Ga3Ni12Os in P4/mmm, tetragonal by PBEsol => density of electronic states g(E) within roughly 0.4 eV on either side of the Fermi level 1.069 states/eV per atom